Computed values

GaBPSb [P3m1, #156] (-0.8% biaxial strain parallel to (10-10)) was studied in LDA, where its theoretical smallest direct gap equals 0.800 eV.